Calculated properties

crystal	theory	interface energy [J/m²]
HfSi–Si(111) interface	r2SCAN meta-GGA	0.96
Cr3Si on Si(001), with segregated Ag	r2SCAN meta-GGA	1.82
VPt2 on 4H-SiC(000-1)	r2SCAN meta-GGA	1.04
WGe₂–AlN(101̄0) interface	r2SCAN meta-GGA	2.34
YB12 on diamond(111)	r2SCAN meta-GGA	2.66
Mg2Y on AlN(000-1)	r2SCAN meta-GGA	1.16
NbS–AlGaN₂(0001̄) interface	r2SCAN meta-GGA	1.17
Tm–β-Ga₂O₃(2̄01) interface	r2SCAN meta-GGA	-5.91
Ho–Cd₂SeTe(110) interface	r2SCAN meta-GGA	-3.32
Rh₂Sb–SiGe(001) interface	r2SCAN meta-GGA	-0.59
α-FeSi₂–AlGaN₂(0001̄) interface	r2SCAN meta-GGA	1.01
ZrGe–GaSb(001) interface	r2SCAN meta-GGA	0.70
C₄₉-TiSi₂–ZnTe(001) interface	r2SCAN meta-GGA	0.88
Er₅Si₃–Si(001) interface, with interfacial N	r2SCAN meta-GGA	-0.07
V₅Si₃–Si(110) interface, with interfacial Sr	r2SCAN meta-GGA	1.21
W₅Si₃–GaN(101̄0) interface	r2SCAN meta-GGA	1.82